Calculated properties

IrRh2Zn(1 0 0) in I-4m2 (5.7 Å film) was studied in GGA-PBEsol, where its density of states within about 0.2 eV of the Fermi level equals 1.166 states/eV per atom.